Calculated properties

- Ag<sub>2</sub>SnSe<sub>3</sub> (Cmc2<sub>1</sub>): a fit to the RPA's screening (on r2SCAN's bands) range-separation parameter μ 1.16 Å⁻¹
- Gd<sub>3</sub>AuO<sub>6</sub> (P-1): HSE06 theoretical band gap E<sub>g</sub> 3.5 eV
- BaBi<sub>4</sub>O<sub>9</sub> (Cmc2<sub>1</sub>): r2SCAN bulk elastic modulus 55 GPa
- Cu<sub>2</sub>HgSiTeS<sub>3</sub> (Cm): r2SCAN net spin moment 0.0 μB per atom
- MoZn<sub>6</sub> (Fm-3m): r2SCAN density ρ 7.33 g/cm³, E<sub>hull</sub> (compound itself excluded from the hull) 4 meV/atom, cohesive energy E<sub>c</sub> 2.11 eV atom⁻¹, D(E<sub>F</sub>) 0.40 per eV per atom
- La3NiPt (P21/m): r2SCAN bulk elastic modulus 42 GPa
- CdSnBiAs (R3m): r2SCAN+rVV10 net spin moment 0.0 μB per atom
- CaDyZn<sub>17</sub> (R3m): r2SCAN (remark: 4f moments left out) net spin moment 0.0 μB per atom
- chalcopyrite CdGeP<sub>2</sub> (110): band alignment in G0W0 (on r2SCAN's bands) IP (G0W0) 5.93 eV, depth of the G0W0 quasiparticle conduction band edge below the vacuum level 4.36 eV, G0W0 valence band offset (hole barrier) from InP at the most stable surface -0.06 eV, limiting energy barrier from InP calculated with one-shot GW -0.06 eV, ΔE<sub>c</sub> relative to InP (G0W0, most stable surface) 0.18 eV; vs experimental value: CdGeP2 (chalcopyrite, I-42d): electron affinity = 3.98 eV
- Sc2Ni3Ir (R-3m): r2SCAN average volume per atom 14 A^3/atom
- Hg2InSb5 (Cm): r2SCAN net spin moment 0.0 μB per atom
- HgCd<sub>7</sub>Zn<sub>8</sub>Se<sub>8</sub>S<sub>8</sub> (P1): r2SCAN average volume per atom 24 A^3/atom
- Ni2SiO4 (Fd-3m): r2SCAN, with the LDA for the positron positron bulk lifetime τ<sub>b</sub> 123.1 ps
- La<sub>2</sub>MgO<sub>2</sub>Se<sub>2</sub> (P4<sub>2</sub>/nmc): r2SCAN donor level depth E<sub>C</sub> − E<sub>D</sub> (hydrogenic model) 50.8 meV, orbit radius of a donor electron in the hydrogenic model 9.1 angstrom, static permittivity ε<sub>s</sub> in the screened Coulomb potential of a point charge 15.9
- Ta<sub>2</sub>WBe<sub>2</sub> (P4/mbm): r2SCAN meta-GGA (r2SCAN) adsorption energy for *F -2.196 eV
- Hf<sub>3</sub>Ge<sub>2</sub> (P4/mbm): r2SCAN, from the elastic constants polycrystalline longitudinal sound velocity 4.71 km/s, shear-wave speed in the polycrystal 2.78 km/s, θ<sub>D</sub> from the elastic constants C<sub>ij</sub> 344 K
- In<sub>2</sub>Te<sub>2</sub>Se (Cc): r2SCAN+rVV10 theoretical band gap E<sub>g</sub> 1.3 eV
- CsC2N3 (Pbcm), (001) surface: r2SCAN surface energy 0.1 J/m^2
- K<sub>2</sub>Ba<sub>2</sub>Pt (0001) (P-3m1), slab: large: RPBE (remark: relaxed again to a volume 9% larger than its try's) ΔE_OH* (RPBE) -1.49 eV, ΔE_OOH* (RPBE) 1.94 eV, E<sub>ads</sub>(OH) − E<sub>ads</sub>(OOH) (RPBE) -3.433 eV
- AgMg<sub>2</sub>AlS<sub>4</sub> (I-42m): r2SCAN heat of formation -1.3 eV atom⁻¹
- Mn<sub>2</sub>SiO<sub>4</sub> olivine: r2SCAN+U+rVV10 net spin moment 0.0 μB per atom
- Gd<sub>3</sub>AlO (Pm-3m): r2SCAN+rVV10 density ρ 7.91 g/cm³, E<sub>hull</sub> (compound itself excluded from the hull) 0 meV/atom, cohesive energy E<sub>c</sub> 5.36 eV atom⁻¹, D(E<sub>F</sub>) 0.35 per eV per atom
- ScMnPt<sub>2</sub> (P4/mmm): r2SCAN average volume per atom 16 A^3/atom
- LaRh<sub>3</sub>Pb<sub>2</sub> (P6/mmm), neutral Rh vacancy: r2SCAN total magnetic moment change ΔM upon vacancy formation 0.00 Bohr magnetons